Computed values

formula & space group & system & method & remark & activation energy of diffusion at a fixed vacancy concentration [eV] \\
\hline
TiN & Fm-3m & Rh migration by the vacancy mechanism, on N's site, paired with a vacancy of N & DFT (r2SCAN) & this method missed its lab check & 3.37 \\
ZrN & Fm-3m & Sb migration by the vacancy mechanism, on Zr's site, paired with a vacancy of Zr & DFT (r2SCAN) & this method missed its lab check & 3.43 \\
AlSc & Pm-3m & vacancy-mediated migration of molybdenum, begun from Mo on an Sc site and an Sc vacancy, lowest pair configuration with Mo relocated to an Al site & PBEsol on r2SCAN geometries & the same calculation in r2SCAN missed its lab check; the whole cell distorts, so it may depend on the cell's size & 1.36 \\
Al3Ru2 & I4/mmm & vacancy-mediated migration of manganese, on the Ru sublattice, in a pair with one Ru vacancy & PBEsol on r2SCAN geometries & the same calculation in r2SCAN missed its lab check; an upper bound & 3.20 \\
NbAl3 & I4/mmm & Na migration by the vacancy mechanism, on Al's site, paired with a vacancy of Al & optB86b-vdW on r2SCAN geometries & the same calculation in r2SCAN missed its lab check; an upper bound & 1.26 \\
RhSi & Pnma & vacancy-mediated migration of ruthenium, at a Rh lattice site with a paired Rh vacancy, cell axes ordered b < a < c & PBEsol on r2SCAN geometries & the same calculation in r2SCAN missed its lab check & 2.85 \\
TaN & P-6m2 & vacancy-mediated migration of bismuth, on the Ta sublattice, in a pair with one Ta vacancy & PBEsol on r2SCAN geometries & the same calculation in r2SCAN missed its lab check; a structure wasn't relaxed in its final electronic state & 3.10 \\